First-principles data

formula	space group	method	result
hexagonal La5Mg	P-62m	r2SCAN meta-GGA	La 5d PDOS per atom integrated over occupied states 2.4; band center ε_5d − EF of occupied La states -0.93 eV; La 4f PDOS per atom integrated over occupied states 0.1; band center ε_4f − EF of occupied La states -0.57 eV
monoclinic copper(II) orthophosphate	P2_1/c	r2SCAN+U	Cu 3d PDOS per atom integrated over occupied states 9.2; occupied Cu 3d band centre relative to the VBM -3.47 eV; P 3p PDOS per atom integrated over occupied states 1.0; occupied P 3p band centre relative to the VBM -5.46 eV; O 2p PDOS per atom integrated over occupied states 5.1; occupied O 2p band centre relative to the VBM -3.27 eV
monoclinic Cu2Pd8Pt	C2/m	r2SCAN meta-GGA	Pd 4d PDOS per atom integrated over occupied states 9.3; band center ε_4d − EF of occupied Pd states -2.62 eV; Pt 5d PDOS per atom integrated over occupied states 9.0; band center ε_5d − EF of occupied Pt states -3.10 eV; Cu 3d PDOS per atom integrated over occupied states 9.8; band center ε_3d − EF of occupied Cu states -1.99 eV
hexagonal Au4CaMg	P6/mmm	r2SCAN meta-GGA	Au 5d PDOS per atom integrated over occupied states 9.8; band center ε_5d − EF of occupied Au states -4.44 eV
hexagonal Hf2PdZn3	P6/mmm	r2SCAN meta-GGA	Hf 5d PDOS per atom integrated over occupied states 3.4; band center ε_5d − EF of occupied Hf states -2.22 eV; Pd 4d PDOS per atom integrated over occupied states 9.3; band center ε_4d − EF of occupied Pd states -3.66 eV; Zn 3d PDOS per atom integrated over occupied states 9.9; band center ε_3d − EF of occupied Zn states -7.39 eV
hexagonal InZnZr	P6_3/mmc	r2SCAN meta-GGA	In 5p PDOS per atom integrated over occupied states 2.9; band center ε_5p − EF of occupied In states -2.87 eV
rhombohedral F12K6Zn	R-3	r2SCAN meta-GGA	K 3p PDOS per atom integrated over occupied states 6.0; band center ε_3p − EF of occupied K states -10.48 eV; Zn 3d PDOS per atom integrated over occupied states 9.7; band center ε_3d − EF of occupied Zn states -4.53 eV; F 2p PDOS per atom integrated over occupied states 5.6; band center ε_2p − EF of occupied F states -2.12 eV
rhombohedral Au3Ir3La8N	R-3m	r2SCAN meta-GGA	La 5d PDOS per atom integrated over occupied states 2.0; band center ε_5d − EF of occupied La states -2.57 eV; La 4f PDOS per atom integrated over occupied states 0.2; band center ε_4f − EF of occupied La states -2.32 eV; Ir 5d PDOS per atom integrated over occupied states 8.0; band center ε_5d − EF of occupied Ir states -2.72 eV
orthorhombic Li2RbS4V	Ama2	r2SCAN+rVV10	Rb 4p PDOS per atom integrated over occupied states 6.0; occupied Rb 4p band centre relative to the VBM -10.09 eV; V 3d PDOS per atom integrated over occupied states 3.8; occupied V 3d band centre relative to the VBM -2.42 eV; S 3p PDOS per atom integrated over occupied states 4.8; occupied S 3p band centre relative to the VBM -1.90 eV
orthorhombic Ag2CuO2	Immm	r2SCAN+U	Ag 4d PDOS per atom integrated over occupied states 9.8; band center ε_4d − EF of occupied Ag states -3.37 eV; Cu 3d PDOS per atom integrated over occupied states 9.3; band center ε_3d − EF of occupied Cu states -4.34 eV; O 2p PDOS per atom integrated over occupied states 5.1; band center ε_2p − EF of occupied O states -3.79 eV
rhombohedral H6K4Ru	R-3c	r2SCAN meta-GGA	K 3p PDOS per atom integrated over occupied states 6.0; occupied K 3p band centre relative to the VBM -14.73 eV; Ru 4d PDOS per atom integrated over occupied states 7.7; occupied Ru 4d band centre relative to the VBM -0.90 eV; H 1s PDOS per atom integrated over occupied states 1.4; occupied H 1s band centre relative to the VBM -3.05 eV
monoclinic BiInS2Se	P2_1/m	r2SCAN+rVV10	Bi 6s PDOS per atom integrated over occupied states 1.9; occupied Bi 6s band centre relative to the VBM -9.92 eV; Bi 6p PDOS per atom integrated over occupied states 2.2; In 5s PDOS per atom integrated over occupied states 1.0; occupied In 5s band centre relative to the VBM -5.72 eV; In 5p PDOS per atom integrated over occupied states 1.6
BaFe2(PO4)2	P3121	r2SCAN+U	O 2p PDOS per atom integrated over occupied states 5.1; occupied O 2p band centre relative to the VBM -4.35 eV
orthorhombic Al2MgPt	Cmcm	r2SCAN meta-GGA	Pt 5d PDOS per atom integrated over occupied states 9.1; band center ε_5d − EF of occupied Pt states -4.36 eV; Al 3p PDOS per atom integrated over occupied states 2.5; band center ε_3p − EF of occupied Al states -3.58 eV
Ta3Rh4Pd	Pmma	r2SCAN meta-GGA	Ta 5d PDOS per atom integrated over occupied states 3.8; band center ε_5d − EF of occupied Ta states -2.84 eV; Rh 4d PDOS per atom integrated over occupied states 8.2; band center ε_4d − EF of occupied Rh states -3.03 eV; Pd 4d PDOS per atom integrated over occupied states 9.1; band center ε_4d − EF of occupied Pd states -3.69 eV
monoclinic Ag7Zn5	C2/m	r2SCAN meta-GGA	Ag 4d PDOS per atom integrated over occupied states 9.9; band center ε_4d − EF of occupied Ag states -5.14 eV; Zn 3d PDOS per atom integrated over occupied states 10; band center ε_3d − EF of occupied Zn states -7.81 eV
triclinic C9H25NOPbSi2	P-1	r2SCAN+rVV10	N 2p PDOS per atom integrated over occupied states 4.5; occupied N 2p band centre relative to the VBM -2.26 eV; H 1s PDOS per atom integrated over occupied states 0.6; occupied H 1s band centre relative to the VBM -4.62 eV; Pb 6s PDOS per atom integrated over occupied states 1.8; occupied Pb 6s band centre relative to the VBM -5.87 eV
trigonal Au2Ga2MgSc	P-3m1	r2SCAN meta-GGA	Sc 3d PDOS per atom integrated over occupied states 2.0; band center ε_3d − EF of occupied Sc states -2.29 eV; Au 5d PDOS per atom integrated over occupied states 9.6; band center ε_5d − EF of occupied Au states -5.39 eV; Ga 4s PDOS per atom integrated over occupied states 1.4; band center ε_4s − EF of occupied Ga states -6.85 eV
tetragonal NbRuTi2	P4/mmm	r2SCAN meta-GGA	Ti 3d PDOS per atom integrated over occupied states 2.8; band center ε_3d − EF of occupied Ti states -1.93 eV; Nb 4d PDOS per atom integrated over occupied states 4.5; band center ε_4d − EF of occupied Nb states -1.73 eV; Ru 4d PDOS per atom integrated over occupied states 7.4; band center ε_4d − EF of occupied Ru states -2.85 eV
tetragonal Sc2Y6Zn	P4_2/mnm	r2SCAN meta-GGA	Y 4d PDOS per atom integrated over occupied states 2.2; band center ε_4d − EF of occupied Y states -1.00 eV; Sc 3d PDOS per atom integrated over occupied states 1.7; band center ε_3d − EF of occupied Sc states -0.78 eV; Zn 3d PDOS per atom integrated over occupied states 9.9; band center ε_3d − EF of occupied Zn states -6.98 eV
TaCo	R-3m	r2SCAN meta-GGA	Ta 5d PDOS per atom integrated over occupied states 4.1; band center ε_5d − EF of occupied Ta states -2.52 eV; Co 3d PDOS per atom integrated over occupied states 7.8; band center ε_3d − EF of occupied Co states -2.38 eV
rhombohedral CaNiPt2	R-3m	r2SCAN meta-GGA	Ni 3d PDOS per atom integrated over occupied states 8.9; band center ε_3d − EF of occupied Ni states -1.57 eV; Pt 5d PDOS per atom integrated over occupied states 9.1; band center ε_5d − EF of occupied Pt states -3.52 eV
orthorhombic Al2GaLaPd	Imm2	r2SCAN meta-GGA	La 5d PDOS per atom integrated over occupied states 2.2; band center ε_5d − EF of occupied La states -2.07 eV; La 4f PDOS per atom integrated over occupied states 0.1; band center ε_4f − EF of occupied La states -1.57 eV; Pd 4d PDOS per atom integrated over occupied states 9.3; band center ε_4d − EF of occupied Pd states -3.58 eV
tetragonal Ga2HfTa2	P4/mbm	r2SCAN meta-GGA	Ga 4p PDOS per atom integrated over occupied states 2.4; band center ε_4p − EF of occupied Ga states -3.04 eV
tetragonal CdCl2I2Tl2	I4/mmm	r2SCAN+rVV10	Tl 6s PDOS per atom integrated over occupied states 2.0; occupied Tl 6s band centre relative to the VBM -3.50 eV; Tl 6p PDOS per atom integrated over occupied states 0.8; Cd 4d PDOS per atom integrated over occupied states 10; occupied Cd 4d band centre relative to the VBM -7.53 eV; I 5p PDOS per atom integrated over occupied states 5.4
cubic CLu3Sn	Pm-3m	r2SCAN meta-GGA	Lu 5d PDOS per atom integrated over occupied states 2.1; Lu 4f PDOS per atom integrated over occupied states 14; band center ε_4f − EF of occupied Lu states -5.24 eV; Sn 5s PDOS per atom integrated over occupied states 1.2; band center ε_5s − EF of occupied Sn states -8.28 eV; Sn 5p PDOS per atom integrated over occupied states 3.1
orthorhombic Fe3Hf4Pd	Pmmm	r2SCAN meta-GGA	Hf 5d PDOS per atom integrated over occupied states 3.1; band center ε_5d − EF of occupied Hf states -2.36 eV; Fe 3d PDOS per atom integrated over occupied states 6.9; band center ε_3d − EF of occupied Fe states -1.60 eV; Pd 4d PDOS per atom integrated over occupied states 9.1; band center ε_4d − EF of occupied Pd states -4.32 eV
orthorhombic Bi2Cs8S	Immm	r2SCAN+rVV10	Cs 5p PDOS per atom integrated over occupied states 6.0; occupied Cs 5p band centre relative to the VBM -10.10 eV; Bi 6s PDOS per atom integrated over occupied states 1.8; occupied Bi 6s band centre relative to the VBM -8.87 eV; Bi 6p PDOS per atom integrated over occupied states 4.8; occupied Bi 6p band centre relative to the VBM -0.40 eV
cubic CrIrMnSi	F-43m	r2SCAN meta-GGA	Cr 3d PDOS per atom integrated over occupied states 5.3; band center ε_3d − EF of occupied Cr states -2.77 eV; Mn 3d PDOS per atom integrated over occupied states 5.6; band center ε_3d − EF of occupied Mn states -3.53 eV; Ir 5d PDOS per atom integrated over occupied states 8.1; band center ε_5d − EF of occupied Ir states -4.42 eV
monoclinic Au6SiSn2	P2_1/c	r2SCAN meta-GGA	Si 3p PDOS per atom integrated over occupied states 3.0; band center ε_3p − EF of occupied Si states -4.65 eV
monoclinic GeSSe	P2_1/c	r2SCAN+rVV10	Ge 4s PDOS per atom integrated over occupied states 1.2; occupied Ge 4s band centre relative to the VBM -9.51 eV; Ge 4p PDOS per atom integrated over occupied states 2.2; Se 4p PDOS per atom integrated over occupied states 4.3; occupied Se 4p band centre relative to the VBM -1.97 eV; S 3p PDOS per atom integrated over occupied states 4.5
CaYPd4Ge2	P-6m2	r2SCAN meta-GGA	Ge 4p PDOS per atom integrated over occupied states 3.1; band center ε_4p − EF of occupied Ge states -3.21 eV